DFT results

Calculations on *Mo(CH₂CHCHCH₂) + *O → *Mo(CH₂CHCCH₂) + *OH on Mo(110) with RPBE//rev-vdW-DF2 (remark: this method puts whole depositions too far uphill; a bond is so stretched that an adsorbate may be little more than its pieces) yield a ΔE of reaction with adsorbates at infinite separation of 1.01 eV.
With PBEsol ΔSCF on r2SCAN geometries, we obtain for a N interstitial defect (Nᵢ) in monoclinic zirconium(IV) oxide [No. 14] (charge -1, on the O site with 3 Zr at 2.05 to 2.16 Å, atom: N with 1 O at 1.49 Å and 3 Zr at 2.11 to 2.17 Å, part of the defect) (remark: such values missed their lab check) a N 1s core-level binding energy shift relative to substitutional N on the O site in charge state -1 of 1.99 eV.
With hybrid DFT (HSE06), we obtain for a Si dangling bond backed by two O and one Si near the SiO₂/Si(001) interface (model 2) (0.9 Å into the amorphous SiO2 from interface 1, total charge 0, reaction: Si-H → bare Si + H on a nearby anion) (remark: one path at one site in one model; this method missed its lab check) an EFS − EIS of 2.53 eV.
Calculations on Sn replacing As (Sn_As) in gallium monoarsenide (charge -1, no free-carrier scattering) with r2SCAN + T-matrix and Boltzmann transport (remark: this method missed its lab check on dopants that give free carriers; the defect's scattering is probably a little low) yield a critical defect density nc for a 10% loss of lattice thermal conductivity (LTC) at 300 K of 2.3e+19 cm⁻³ and a critical defect density nc for a 50% loss of lattice thermal conductivity (LTC) at 300 K of 4.7e+20 cm⁻³.
With rev-vdW-DF2, we obtain for an ordered monolayer of the thiol C7H8S (R-SH → RS* + H*, R = benzyl, H* on a surface anion) on bare (-111)-oriented monoclinic HfO₂ surface (remark: not checked against measurements; a small difference, which magnifies errors; at one density or more, protons moved, so the layer isn't quite the equation's product) a ΔE per added molecule (2.29 → 4.58 molecules/nm², ΔE < 0 favorable) of -1.1 eV.
With B2GP-PLYP-D3(BJ)//ωB97X-D3(BJ), we obtain for the gas-phase dissociative electron attachment e⁻ + Hf(EtCp)(NMe2)2 → Hf(EtCp)(NMe2)⁻ + NMe2 (remark: not checked against measurements; spin-contaminated) a thermochemical threshold Eth(0 K) of 3.79 eV.
With r2SCAN+rVV10//rev-vdW-DF2, we obtain for the reaction OH* → H* + O* on Si-terminated ZrSi2(021) (axes c < a < b) (remark: not checked against measurements) a ΔE of reaction with adsorbates at infinite separation of -0.55 eV.
With PBEsol + Boltzmann transport, we obtain for SrNi₃Ge₂ [No. 194] (remark: the same calculation in r2SCAN missed its lab check) a phonon-limited electrical resistivity along a at 295 K of 9.62 μΩ·cm, an electron-phonon resistivity at 295 K along [001] of 180 μΩ·cm and an orientationally averaged phonon-limited resistivity at 295 K of 14.1 μΩ·cm.
With B2GP-PLYP-D3(BJ)//ωB97X-D3(BJ), we obtain for the gas-phase ion-pair dissociation e⁻ + GaCl₂(OH₂) → GaCl(OH₂)⁺ + Cl⁻ + e⁻ (remark: not checked against measurements) a thermochemical threshold Eth(0 K) of 7.36 eV.
With RPBE on r2SCAN geometries, we obtain for Co replacing Ti (Co_Ti) in Ti₂AlC [No. 194] (remark: not checked against measurements) an E_sol(Co), μ_Co = E_bulk(Co), μ_Ti = E_bulk(Ti) of 2.17 eV.
With r2SCAN+rVV10, we obtain for the etch step *ReF4 + *F → ReF5(g) (the Re is an adatom, and takes F from the terrace) on Re(0001) with 1.0×10¹⁴ cm⁻² F adsorbed on the terrace (1.05 nm² cell) a rhenium-fluorine distance in the transition-state geometry, for the bond that forms of 2.53 Å, a length of the shortest of 3 scissile Re-F bonds in the transition-state geometry of 2.00 Å, a Re–F separation at the saddle point (longest of 3 bonds broken in the reaction) of 3.72 Å and a lower limit of the imaginary vibrational frequency at the transition state of 137 cm⁻¹.
Calculations on the gas-phase reaction Al(acac)Cl2 → AlCl2 + acac (acac: acetylacetonate) with CCSD(T)//PBE0-D3(BJ) (remark: not checked against measurements) yield a reaction enthalpy ΔrH at T = 298 K of 586.2 kJ mol⁻¹.
With transition-state theory on r2SCAN+rVV10, we obtain for ethanethiol adsorbed on methylated amorphous SiO₂ as a model for SiOCH, with 2.8 Si–CH₃ nm⁻² and 1.4 OH nm⁻² (1.45 nm² cell, gas at 10 Pa) (remark: not checked against measurements; one patch of a glass that a learned potential made; the slab may have a lower form) a log10 of the equilibrium fractional coverage by the intact molecule at 250 °C, ignoring reactions of -6.7.
Calculations on the reaction CHC* → C2* + H* on N/Ti-terminated TiN(100) with rev-vdW-DF2 (remark: not checked against measurements) yield a ΔE of reaction with adsorbates at infinite separation of 1.57 eV.
With transition-state theory on r2SCAN+rVV10, we obtain for the reaction O-H* + APTES → O-Si(OEt)2(C3H8N)* + EtOH (APTES = (3-aminopropyl)triethoxysilane) on amorphous Al₂O₃ surface with an OH density of 7.2 nm⁻² (1.11 nm² cell, gas at 10 Pa) (remark: not checked against measurements; one patch of a glass that a learned potential made; the slab has a lower form) an EA (Arrhenius) for volatile product desorption at 250 °C of 0.90 eV, a log10 of the pre-exponential factor for product desorption in s⁻¹ at 250 °C of 17.2 and a log10 of the rate coefficient for desorption of the gaseous product in s⁻¹ at 250 °C of 8.5.
Calculations on the gas-phase reaction GaFCl2 → GaFCl + Cl with a collision-limit estimate on ωB97M-V//PBE0-D3(BJ) (remark: not checked against measurements) yield a log10 of an upper bound on the high-pressure rate constant in s⁻¹ at 200 °C of -27.0, a log10 of an upper bound on the high-pressure rate constant in s⁻¹ at 300 °C of -19.3 and a log10 of an upper bound on the high-pressure rate constant in s⁻¹ at 400 °C of -13.9.
With dielectric-dependent range-separated hybrid r2SCAN, we obtain for the P_Se substitution with a neighbouring V_Se on the far side of free-standing 1L 2H-WSe₂ a thermodynamically stable charge state with the Fermi level at mid-gap of -1 e, a maximum stable charge state of 1 e and a lowest accessible stable charge state q of -1 e.
Calculations on the reaction HfCl4* + Si* → HfCl3* + SiCl* on Si-terminated HfSi(210) (axes b < c < a) with optB88-vdW//rev-vdW-DF2 (remark: the same calculation in rev-vdW-DF2 missed its lab check; the barrier may be too low, as DFT didn't follow the whole path) yield a reaction barrier referenced to the separately adsorbed reactants of 1.49 eV.
Calculations on a vacancy of In next to a vacancy of P in zinc-blende InP [F-43m] (charge +1, spin 1/2, about Cs symmetry, nucleus: In with 4 P at 2.54 to 2.57 Å, 2.56 Å from the atom with the most spin) with hybrid DFT (HSE06) (remark: the isotropic part lacks core polarization) yield a ¹¹⁵In HFC tensor principal value closest to zero of -100 MHz, an indium-115 hyperfine tensor eigenvalue with the second-largest absolute value of -101 MHz and a largest-magnitude principal value of the ¹¹⁵In hyperfine tensor of -106 MHz.
With DFT (PBEsol), we obtain for Si at the Σ5 (210)[001] symmetric tilt grain boundary in fcc Cu (one solute atom per 0.86 nm²) (remark: the same calculation in r2SCAN missed its lab check) a minimum segregation energy over all sites, relative to a substitutional site in bulk Cu (negative if bound) of -0.38 eV.
Calculations on wurtzite ZnO with Li on 16.7% of the cation sites and Y on 16.7% of the cation sites (stress-free, one quasi-random Zn32Li8Y8O48 cell) with DFT (PBEsol) (remark: not checked against measurements) yield a c-axis longitudinal acoustic velocity with piezoelectric stiffening of 5.74 km/s.
With DFT (r2SCAN), we obtain for the (0001) hcp Ru/(110) bcc Mo heterojunction (the lowest in energy of 3 small samples, listed from the bottom up, matched at 15:14 surface cells, strained by up to 1.4%, each crystal's close-packed rows turned from the last one's by 11°, with about 25% of the atoms exchanged at random between the two interfacial planes) (remark: this method missed its lab check; the mixing is imposed, and needn't be stable) a Wad (Mo on Ru, demixing energy included) of 4.96 J/m^2.
Calculations on the reaction B2H6(g) → BH3* + BH3(g) (dissociative adsorption) at the two atoms of one dimer (bare Ge and bare Ge) on otherwise hydrogen-terminated Si(001) 2x1 surface (2.36 nm² cell) with r2SCAN+rVV10 (remark: not checked against measurements) yield an adsorption energy before reaction, E(adsorbed) − E(separated) of -0.33 eV and a reaction energy ΔE, separated reactants → separated products of 0.49 eV.
With ωB97M-V//ωB97X-D3(BJ), we obtain for the reaction NiHBr(g) + e⁻ → NiBr⁻(g) + H(g) (remark: not checked against measurements; a ground state's spin is unsure) a thermochemical threshold Eth(0 K) of 0.91 eV.